Within HSE06, α-titanium nitride bromide is found to have a calculated least direct gap of 1.57 eV.

tetragonal LuPaO4 (P4/mmm) was studied in HSE06, where its calculated least direct gap equals 4.21 eV and its calculated band gap with spin-orbit coupling equals 3.90 eV.

Within HSE06, CaIrO3-type aluminum(III) oxide is found to have a calculated least direct gap of 6.57 eV, a density of 4.17 g/cm³ and an energy above competing phases of 292 meV/atom. When Al2O3 (phase not stated) is measured, the density is 3980 kg/m³ (ceramic, 99.5% Al2O3). When Al2O3 (sapphire, R-3c) is measured, the band gap is 9.0 eV (300 K).

rhombohedral InAl3(BO3)4 (R32) was studied in HSE06, where its calculated least direct gap equals 4.96 eV.

Na2BaMgBi2 (Pmc21) was studied in HSE06, where its calculated least direct gap equals 0.80 eV.

yellow-phase RbSnI3 (Pnma) was studied in HSE06, where its calculated least direct gap equals 2.68 eV.

Within HSE06, trigonal Ba6CdSn3Nb2O18 (P-3m1) is found to have a calculated least direct gap of 3.91 eV and a calculated band gap with spin-orbit coupling of 3.91 eV.

Within HSE06, tetragonal TlBiTi2O6 (I4mm) is found to have a calculated least direct gap of 3.01 eV.